When monoclinic (P21/c) ZrO2 with Al on 6.25% of the cation sites and Ta on 6.25% of the cation sites (clamped to the polar phase's (001) plane at 0% biaxial strain, in its own lowest orientation, one quasi-random Zr28Al2Ta2O64 cell) is calculated with r²SCAN+rVV10, the average bond length lav of Al is 1.948 Å.